{"compound": "Be2MnO3", "space_group": "Pna21", "system": "double counting: following, bands: pbesol, kelvin: 600", "method": "PBEsol+DMFT at 600 K, paramagnetic", "paramagnetic DFT+DMFT gap [eV]": 4.9, "maximum persistent local moment μ_loc (one Cartesian component, paramagnetic DMFT) [μB]": 4.82, "maximum instantaneous local moment along a single axis (DMFT) [μB]": 4.84}
{"compound": "HfV4O6", "space_group": "Pnma", "system": "double counting: following, bands: pbesol, kelvin: 600", "method": "PBEsol+DMFT at 600 K, paramagnetic", "paramagnetic DFT+DMFT gap [eV]": 2.0, "maximum persistent local moment μ_loc (one Cartesian component, paramagnetic DMFT) [μB]": 2.84, "maximum instantaneous local moment along a single axis (DMFT) [μB]": 2.94}